First-principles data

Task: estimate the r2SCAN result for Cu2ScAlO4 [P-3m1].
Answer: static permittivity 10.8

Q: What does r2SCAN+U and HSE06 give for Sr2FeAl3O8 [P21]?
A: The static permittivity is 8.9.

Task: estimate the r2SCAN+rVV10 and HSE06 result for AgAu2F12 [P-1].
Answer: static permittivity 4.2

Task: estimate the r2SCAN and r2SCAN+rVV10 result for tetragonal Cu₂WTe₄ [P4̄2m].
Answer: static permittivity 9.9

Q: What does r2SCAN and HSE06 give for monoclinic CaCuF₅ [C2/c]?
A: The static permittivity is 6.4.

Q: What does r2SCAN and r2SCAN+rVV10 give for defect chalcopyrite HgAl₂Te₄?
A: The static permittivity is 11.9.

Q: What does PBEsol+U give for orthorhombic VCoAs [Pnma]?
A: The static permittivity is 62.7.

Q: What does r2SCAN+U and HSE06 give for triclinic FeVMoO₇ [P1̄]?
A: The static permittivity is 11.4.

Q: What does r2SCAN and r2SCAN+rVV10 give for monoclinic Ag₂CdSnSe₂S₂ [C2]?
A: The static permittivity is 11.0.

Task: estimate the r2SCAN+U and HSE06 result for NaMnVO4 [Pnma].
Answer: static permittivity 15.9

Task: estimate the r2SCAN result for tetragonal LiCa₂C₃H [P4/mbm].
Answer: static permittivity 34.7

Q: What does r2SCAN+U and HSE06 give for NaTiSi2O6 [P-1]?
A: The static permittivity is 8.1.

Q: What does r2SCAN and r2SCAN+rVV10 give for SrGa2Te4 [I422]?
A: The static permittivity is 13.0.

Task: estimate the r2SCAN result for tetragonal Li₂PdF₆ [P4₂/mnm].
Answer: static permittivity 6.2

Task: estimate the r2SCAN result for tetragonal Hf₂FePtSb₂ [I4̄2d].
Answer: static permittivity 25.9

Task: estimate the r2SCAN result for tetragonal AgCNH₂S₂ [I4̄2d].
Answer: static permittivity 8.7